First-principles data

According to r2SCAN+rVV10 with HSE06 band edges, interstitial Au in ordered AlSb0.5As0.5 in P-4m2 (ordered alloy, at the chemical-potential limit that minimizes the defect formation energy, μ_Au = -0.42 eV referenced to the element) (remark: a lower state may be missing; not checked against measurements) has a formation energy at the VBM for charge state +1 of 1.30 eV, a formation energy at the VBM for charge state -1 of 3.34 eV and a defect formation energy E^f for a mid-gap Fermi level of 1.96 eV.